Within r²SCAN, Y2O2Te (space group Fddd) is found to have an energy spacing of the two uppermost valence bands of 0.40 eV.